CuPO2 in I-42d / DFT-LDA / mean density of states in a window of roughly ±0.2 eV centred on EF 0.353 states/eV per atom
YLuHgO2 in I4mm, on the lattice of YLuAgO2 / DFT (r2SCAN) / mean density of states in a window of roughly ±0.2 eV centred on EF 0.209 states/eV per atom
Ti2Pt3 in C2/m / WC / mean density of states in a window of roughly ±0.2 eV centred on EF 0.847 states/eV per atom
Au5Si in P-62m / r2SCAN-L / mean density of states in a window of roughly ±0.2 eV centred on EF 0.320 states/eV per atom
Ti2Te in P63/mmc / DFT (PBEsol) / mean density of states in a window of roughly ±0.2 eV centred on EF 0.649 states/eV per atom
HfNiSi2 in P4/nmm / hybrid DFT (HSE06) / mean density of states in a window of roughly ±0.2 eV centred on EF 0.394 states/eV per atom / arithmetic mean of the Voigt and Reuss shear moduli 91.41 GPa / aggregate Young's modulus Y (VRH) 226.9 GPa / elastic stiffness constant C11 248.2 GPa / elastic stiffness constant C12 93.66 GPa / elastic stiffness constant C13 106.7 GPa
Cu3Te2 in P4mm / hybrid DFT (HSE06) / mean density of states in a window of roughly ±0.2 eV centred on EF 0.311 states/eV per atom
Fe2CoIr6 in P-31m, +4.5% biaxial strain in the (0001) plane / optB88-vdW / mean density of states in a window of roughly ±0.2 eV centred on EF 1.135 states/eV per atom / spin polarisation near the Fermi level -8.89 % / highest spin magnetic moment among all atomic sites 2.799 Bohr magnetons / strain energy 88.27 meV atom⁻¹ / mean in-plane stress σ∥ (positive = tensile) 20.58 GPa
NbZn2 in P6/mmm / AM05+SOC / mean density of states in a window of roughly ±0.2 eV centred on EF 0.376 states/eV per atom / mean carrier speed at the Fermi energy 3.720 10⁵ m/s
Ti5C2N3 in P-6m2 / optB86b-vdW / mean density of states in a window of roughly ±0.2 eV centred on EF 0.848 states/eV per atom
SrAu2Si2 in I4/mmm, on the lattice of LaAu2Si2 / DFT (r2SCAN) / mean density of states in a window of roughly ±0.2 eV centred on EF 0.273 states/eV per atom
HfRu2Ge in Fm-3m / DFT (PBEsol) / mean density of states in a window of roughly ±0.2 eV centred on EF 0.098 states/eV per atom
Sc2CuSi2 in P4/mbm / DFT (PBEsol) / mean density of states in a window of roughly ±0.2 eV centred on EF 0.563 states/eV per atom / arithmetic mean of the Voigt and Reuss shear moduli 73.01 GPa / aggregate Young's modulus Y (VRH) 180.2 GPa / elastic stiffness constant C11 171.5 GPa / elastic stiffness constant C12 68.53 GPa / elastic stiffness constant C13 86.17 GPa
Y2PdGa in P4/mmm / hybrid DFT (HSE06) / mean density of states in a window of roughly ±0.2 eV centred on EF 0.456 states/eV per atom / mean carrier speed at the Fermi energy 4.950 10⁵ m/s
Mn2N in P63/mmc, at 6 GPa / DFT-LDA / mean density of states in a window of roughly ±0.2 eV centred on EF 0.810 states/eV per atom
VHf2NbC4 in Cmmm / DFT (PBEsol) / mean density of states in a window of roughly ±0.2 eV centred on EF 0.394 states/eV per atom / arithmetic mean of the Voigt and Reuss shear moduli 200.5 GPa / aggregate Young's modulus Y (VRH) 483.6 GPa / ν_VRH 0.206 / longitudinal sound velocity vl (polycrystalline) 7.253 km/s / transverse wave speed cT in a polycrystalline solid 4.412 km/s